DFT results

crystal	symmetry	system	theory	remark	result
a-InGaZnO4 (6.9 OH/nm²)	-	Cl atom (bonded to Si, and to In of the surface) of intact adsorbed Si2Cl6, adsorbed at a surface density of 0.86 × 10¹⁴ per cm²	r²SCAN on r²SCAN+rVV10 geometries	one small patch, and a learned potential made the glass; the surface is metastable, as it has a lower form; at best metastable, as a reacted form is lower; a bond of the surface opens	initial-state Bader charge of Cl (no core hole) -0.72 e; Bader charge on Cl in the core-hole state, including the charge of the hole -0.02 e; extra electrons in the adsorbate's Bader volumes with the core hole relative to the ground state (overestimate of charge transfer) 0.17
bulk rhodium	Fm-3m	etch reaction Rh(s) + HCOOH(g) → Rh(HCOO)(g) + 0.5 H2(g)	RPBE//r²SCAN+rVV10	only r2SCAN+rVV10 has a lab check's verdict	ΔE_overall per atom removed 4.05 eV
amorphous SiCN:H dielectric whose H atomic fraction is 21% (represented by Si46N32C26H28)	-	one NH3 molecule, at one supercell's bottleneck, ringed by 11 Si, 5 C and 6 N atoms and centred 1.79 Å from the nearest atom of the empty host, with a closest H–N contact of 1.85 Å	rev-vdW-DF2 on r²SCAN+rVV10 geometries	not checked against measurements; the glass is a bond-switching model; for the intact gas, which may also react with the glass; counted from a lower form of the glass	Ea for diffusion (highest transition state on the easiest route through the glass vs. the most stable site) 2.10 eV
gas-phase dissociative electron attachment e⁻ + GeH2(OMe2) → GeH(OMe2) + H⁻	-	-	PBE0-D3(BJ)//ωB97X-D3(BJ)	not checked against measurements	thermodynamic energy threshold E_thr at 0 K 2.30 eV
diamond cubic Si	Fd-3m	interstitial C next to interstitial F, charge -1, Cs symmetry, local vibrational mode: the 2nd highest of 3 found about its light atoms	PBEsol at r²SCAN's lattice	further local modes may be missing	vibrational wavenumber in the harmonic approximation using a cell with 64 sites and a single k point 897 cm⁻¹
RP Sr4Ti3O10	-	(001) film clamped to the lattice of SrMoO3, space group Aea2	GGA-PBEsol	not checked against measurements	strain energy relative to the unstrained cell 86.1 meV per formula unit; in-plane stress (σxx + σyy)/2 (tensile positive) 3.5 GPa; in-plane biaxial strain (tensile positive) 1.66 %
the aqueous cleavage of the Si-Ge bond of SiH2(GeH3)-GeH3 (a cluster model of SiGe) by water	-	3 further explicit waters, in pure water, an alternative to the lowest path found, direct path with no adduct	ωB97M-V/SMD//B3LYP-D4	this method missed its lab check; rough, as a constrained structure stands in for a saddle; ωB97M-V's barriers for Ge and SiGe are far above those from measured etch rates	overall free-energy barrier ΔG‡ (25 °C, largest climb from the reactants or any earlier minimum) 119.2 kJ mol⁻¹
gas-phase dissociative ionization e⁻ + SbHMe2 → SbHMe + CH3⁺ + 2 e⁻	-	-	r²SCAN-D4//ωB97X-D3(BJ)	not checked against measurements	thermodynamic energy threshold E_thr at 0 K 12.39 eV
α-Al2O3	R-3c	interstitial H next to interstitial H, charge +1, spin 1/2, about C1 symmetry, nucleus: Al with 6 O at 1.90 to 1.93 Å and 1 H at 1.98 Å, 1.98 Å from the atom with the most spin	DD-PBE0 on HSE06 geometries	this charge is never the stable one	²⁷Al quadrupolar coupling constant 0.24 MHz; site spin magnetisation (Voronoi-cell integration) -0.002 electrons
atomic H adsorbed on Ru(0001) precovered with 1.3 PhEt per nm²	-	1.59 nm² cell, PhEt: ethylbenzene	rev-vdW-DF2	this method missed its lab check on clean surfaces	ΔE_form, H2(g) reference -0.59 eV
native copper oxide modeled as Cu2O(100) with 5.6 bridging OH nm⁻²	-	HfCl4 adsorbed on a full inhibitor layer of acetylacetone (enol) (bound by Hacac + OH* → C5H7O2* + H2O; 2.8 per nm²), lateral cell area 1.43 nm², under 10 Pa of gas	transition-state theory on rev-vdW-DF2//r²SCAN+rVV10	not checked against measurements; with estimated vibrations	log10 of the equilibrium fractional coverage of the molecular (non-dissociated) precursor state at 250 °C, ignoring its reactions -10.7
gaseous SnMe3(CH2Ph)	-	name: (benzyl)trimethyltin	B2GP-PLYP-D3(BJ)//ωB97X-D3(BJ)	not checked against measurements	IP_vert 8.03 eV; IE_ad 7.52 eV
vapor-phase elimination of atomic F from TiH2F to give TiH2	-	-	CCSD(T)//ωB97X-D3(BJ)	not checked against measurements	bond dissociation energy (BDE) at 0 K 6.49 eV
one adsorbed Cu atom at an A-type step (square microfacet) of Cu(111) with an alternating Cu–Ge step edge	-	-	transition-state theory on r²SCAN+rVV10	this method missed its lab check on barriers; the added element's arrangement is assumed	k_hop,down per path (T = 25 °C) 130000 s⁻¹; k_hop,down per path (T = 100 °C) 3.6e+06 s⁻¹; k_hop,down per path (T = 250 °C) 1.6e+08 s⁻¹; k_hop,down per path (T = 400 °C) 1.3e+09 s⁻¹
otherwise clean In0.25Ga0.75N(10-10) surface	-	reaction CH3* + H* → CH4(g) (recombinative desorption) at two bonded surface atoms (Ga-CH3 and N-H), surface supercell of 1.39 nm²	r²SCAN+rVV10	this method missed its lab check on barriers; one random arrangement of the alloy	forward activation energy 2.35 eV; energy barrier of the reverse surface reaction, from adsorbed products 1.03 eV
H2(a) → 2 H(a) over Mo(110) predosed with F to 7.1 atoms/nm²	-	A = 1.12 nm²	RPBE//rev-vdW-DF2	the layer rearranges into a higher form than its reference, and a lower one may exist; the saddle has no imaginary mode on a rigid slab; the saddle is mainly another motion than the bond's breaking; the reactant is unbound in this method, so this means little	Ea from the adsorbed reactant 0.17 eV